First-principles data

| Formula | Symmetry | Case | Method | Remark | Result |
|---|---|---|---|---|---|
| amorphous SiO₂ surface model (OH coverage = 4.1 nm⁻²) | - | band of the symmetric C-H stretch of CH3 bonded to N (2 modes per cell) at the reacting site after the step O-H* + O-Hf(NEtMe)3* → (O)2Hf(NEtMe)2* + HNEtMe (earlier: Hf(NEtMe)4 binds at O-H and loses NEtMe as HNEtMe), 1.5 nm² surface cell | rev-vdW-DF2 | one small patch, and a learned potential made the glass; the product may have lower forms | average bond length for the stretching mode 1.108 angstrom |
| Co(PF2)(PF3)2 adsorbed on Al/Co-terminated CoAl(110) | - | - | rev-vdW-DF2 | the program warned about an electronic state | adsorbate net charge from Bader charge analysis -1.24 e; ΔΦ upon adsorption (1 adsorbate per 1.6 nm²) 0.55 eV; highest adsorbate normal-mode frequency (harmonic approximation) 844 cm⁻¹ |
| gaseous MgCl(NH2) | - | name: amidochloromagnesium | ωB97M-V//ωB97X-D3(BJ) | - | E(cation//cation) − E(cation//neutral) -0.28 eV; ΔE_relax (anion, neutral geometry → anion geometry) -0.38 eV |
| amorphous indium gallium zinc oxide (In:Ga:Zn = 2:1:3 in atomic ratio) with interstitial hydrogen | - | - | HISS | a learned potential made the glass; not checked against measurements | std. dev. among sites of the +1/-1 transition energy level (only hydride sites kept for q = -1) 0.19 eV |
| rock-salt lanthanum monotelluride | - | after r2SCAN structural relaxation | LAK + Boltzmann transport with a constant mean free path | the same calculation in r2SCAN missed its lab check; without dispersion, so weakly bound layers or chains may lie too far apart | weak-field ordinary Hall coefficient at 295 K -3.36 ×10⁻¹⁰ m³/C |
| the gas-phase oxidative addition Ru(CH3)Cp(CO) + Si2H6 → Ru(SiH3)2(CH3)Cp(CO) | - | - | r2SCAN-D4//ωB97X-D3(BJ) | the same calculation in ωB97M-V missed its lab check on transition metals' reaction enthalpies | enthalpy of reaction at 298 K -183.2 kJ mol⁻¹ |
| initially bare anatase TiO2(101), after replacing 5.2 O per nm² by 2 F each | - | 1.16 nm² cell | RPBE//r2SCAN+rVV10 | - | ΔE_vac vs. the unmodified surface (referenced to the potential deep in the slab) 1.82 eV |
| SrAl₂Si₂ | P3̄m1 | after r2SCAN structural relaxation | LAK | its Fermi surface is small, so slight doping could change this greatly | (ρ₀λ)_a, constant mean free path 826 ×10⁻¹⁶ Ω m²; ρ₀λ product along c (constant mean free path approximation) 2200 ×10⁻¹⁶ Ω m²; ρλ product (constant mean free path, from the direction-averaged conductivity) 1040 ×10⁻¹⁶ Ω m² |